First-principles data

V2MnRu [P4/mmm], (001) surface, ending in V over Mn by r2SCAN => work function 3.4 eV
Ca5SeS4 [C2/m], Se vacancy by r2SCAN with HSE06 band edges (remark: further charges may be stable) => number of singly occupied orbitals in the +2 charge state 0.00, number of singly occupied orbitals in the +1 charge state 1, number of singly occupied orbitals in the 0 charge state 0.00